Simulation summary

decomposition of adsorbed CH₂CH(CH₂)O to adsorbed CH₂CHO and adsorbed CH₂ on the Mo(110) surface by rev-vdW-DF2 (remark: this method missed its lab check) → transition-state energy relative to the adsorbed reactant 0.45 eV
an isolated pair of neutral He and Co atoms, lowest electronic state found, relative to the separate atoms by scalar-relativistic LDA (remark: not checked against measurements) → potential energy of interaction with the atoms 0.05 Å apart 10720.4 eV, potential energy of interaction with the atoms 0.07 Å apart 6757.9 eV, potential energy of interaction with the atoms 0.1 Å apart 3982.4 eV, potential energy of interaction with the atoms 0.125 Å apart 2799.1 eV, potential energy of interaction with the atoms 0.15 Å apart 2064.9 eV, potential energy of interaction with the atoms 0.2 Å apart 1216.0 eV
tetragonal hafnium orthosilicate (space group I4₁/amd), Ge_{Hf} defect by hybrid DFT (HSE06) → nearest-neighbor Ge-O distance (charge state +2) 1.85 angstrom, off-centre displacement of the Ge atom at charge +2 0.48 angstrom, nearest-neighbor Ge-O distance (charge state 0) 1.92 angstrom, off-centre displacement of the Ge atom at charge 0 0.27 angstrom, nearest-neighbor Ge-O distance (charge state -2) 2.21 angstrom, off-centre displacement of the Ge atom at charge -2 0.01 angstrom
hydroxylated monoclinic HfO2(-111), with 2.3 terminal OH and 2.3 bridging OH per nm², surface O atom (bonded to 3 Hf, and to Ru of the adsorbate; 1.4 Å below the adsorbate-free surface's top heavy atom; one of 2 alike) beside the adsorbed product of the step O-H* + Ru(EtCp)2 → O-Ru(EtCp)* + EtCpH, coverage 0.76 per nm² by r2SCAN ΔSCF on r2SCAN+rVV10 geometries (remark: its lab check passed, but had no case like this; the product may have lower forms) → O 1s BE (vs. E_vac of the adsorbate-free surface, one-point calibration to experiment) 535.11 eV, O 1s relative binding energy (substrate line set to zero) -0.10 eV, initial-state component of the O 1s binding energy shift with respect to the substrate line 0.12 eV, final-state (screening) contribution to the O 1s binding energy shift from the substrate line -0.22 eV
otherwise adsorbate-free Si(001)-(2×1) capped by one monolayer of Ge, reaction GeH2* → GeH* + H* (decomposition of an adsorbed fragment; the group's H moves to a surface Ge atom that is two bonds from its site) bridging the two atoms of one dimer (Ge and Ge), A = 2.36 nm² per surface cell by RPBE//r2SCAN+rVV10 (remark: not checked against measurements; a state with two lone dangling bonds may have a lower, spin-polarized form) → reaction energy (ΔE_rxn) 0.00 eV
molecular H₂ trapped interstitially in an amorphous In/Ga/Zn oxide, In:Ga:Zn = 2:1:2, mean of sites neighboring voids, ε_F at the CBM, chemical potential set by H₂ gas by DD-PBE0 (remark: a learned potential made the glass; not checked against measurements) → formation energy of intact H₂ in charge state 0 0.25 eV
aqueous cleavage of the Si-N bond of Si(OH)3-NH2 (a cluster model of silicon nitride) by water (helped by acetic acid), associative pathway, 3 additional explicit waters, etchant concentration 1 mol/L by PBE0-D3(BJ)/SMD//B3LYP-D4 (remark: this method missed its lab check; the change with temperature is unreliable; ωB97M-V's Si-N barriers are far below those from measured etch rates) → log10 of the per-bond transition state theory rate in s⁻¹ at 80 °C in 1 M etchant 8.9
diamond cubic Si (space group Fd-3m), N on Si's site next to Sn on Si's site, charge 0, spin 1/2, about C3v symmetry, nucleus: Si with 4 Si at 2.35 to 2.36 Å, 6.0 Å from the atom with the most spin, mean of 3 alike by DD-PBE0 on HSE06 geometries → Voronoi atomic spin population ρ 0.016 electrons
splitting of surface-bound MoCl₂ into surface-bound MoCl and one chlorine adatom on the molybdenum/silicon-terminated (110) face of tetragonal MoSi₂ by RPBE//rev-vdW-DF2 (remark: this method puts whole depositions too far uphill) → reaction energy with each species adsorbed separately 0.34 eV
Σ = 3 asymmetrical [1-10] tilt boundary (33-2)/(-1 -1 14) in b.c.c. tantalum by DFT (PBEsol) (remark: not checked against measurements) → work of separation, W_sep 5.02 J/m^2
Ta(NH₃)Br₄(ads) → Ta(NH₂)Br₄(ads) + H(ads) on ε-TaN(10-11) (N termination) by rev-vdW-DF2 (remark: this method missed its lab check; a reactant or product has no intact minimum) → transition-state energy relative to the adsorbed reactant 1.17 eV
complex of an O vacancy with extra H and F near the SiO₂/InGaZnO₄ interface (both amorphous, model 2), 3.2 Å into the a-InGaZnO₄ from interface 1 by DFT (r2SCAN) (remark: one site in one model; a nearby site is lower; a lower state of another sort isn't counted; a lower structure may be missing; not checked against measurements) → passivation reaction energy, atom exchange with H₂ and F₂ molecules, negative for an exothermic reaction, with the Fermi level at mid-gap of amorphous InGaZnO₄ -5.32 eV, passivation reaction energy (negative if exothermic) from HF (Fermi level at mid-gap of amorphous InGaZnO4) -2.50 eV
hydrogenated amorphous silicon carbonitride (a-SiCN:H, 21 at.% H, Si₄₆N₃₂C₂₆H₂₈ cell), one triplet O2 molecule, solute at rest in its lowest-energy site in one amorphous cell, centred 2.18 Å from the nearest atom of the solute-free host, minimum solute–host separation r(O–H) = 2.04 Å by r2SCAN+rVV10 (remark: the glass is a bond-switching model; the search can miss sites where the gas takes an electron or reacts; for the intact gas, which may also react with the glass; the gas is partly an ion, which semilocal DFT favours; some of the gas's spin passes to the glass; another electronic state may be lower) → QTAIM charge of the molecule -0.53 e, ratio of the molecule's spin magnetic moment to its gas-phase value 0.70, intramolecular bond distance 1.295 angstrom, greatest distance moved by any atom of the glass 0.24 angstrom, ΔE_strain of the amorphous host 0.22 eV
germanium, Pᵢ defect, BTE-RTA, T = 300 K, q = +1, n_def = 1e20 cm⁻³, carrier-phonon scattering not included by HSE06 (partly with r2SCAN force constants) + T-matrix and Boltzmann transport (remark: the same calculation in r2SCAN missed its lab check on dopants that give free carriers; from a small supercell, whose images affect the defect strongly) → frequency below which phonons contribute 50% of κ_L 2.0 THz, cutoff phonon mean free path for 50% accumulation of κ_lat 63 nm
neutral complex [MoO(NH₃)(OH)₃(H₂O)] in water, distorted octahedron, spin multiplicity 2 by ωB97M-V/SMD//B3LYP-D4 with no outer waters → HOMO energy -8.792 eV, lowest virtual orbital energy ε_L (possibly a diffuse state) 0.265 eV, solvation free energy (continuum model) -157.4 kJ mol⁻¹, dipole moment 12.50 D
Gd-doped rutile TiO₂ with 2 Gd replacing Ti and 1 O vacancy per 12 formula units, lowest in energy of the configurations sampled, zero-stress P1 structure, undistorted rutile axes a ≤ b, monodomain at 0 K with strain held fixed by r2SCAN+rVV10 with PBEsol's Born charges and ε∞ (remark: this method missed its lab check; the rutile cell is partly reconstructed; the rutile cell can't hold a distortion that may lower it; the cell is polar, so this may be a frozen ferroelectric's response; undoped rutile TiO2 comes out much too soft) → smallest principal component of the static permittivity tensor 19.0, intermediate principal component of the diagonalized static dielectric tensor 45.4, largest eigenvalue of the static dielectric tensor 74.0